First-principles data

| Crystal | System | Theory | DOS near E_F (about ±0.4 eV) [states/eV per atom] |
|---|---|---|---|
| orthorhombic palladium diselenide | neutral Se_Pd defect, 24-atom simulation cell | optB88-vdW | 0.554 |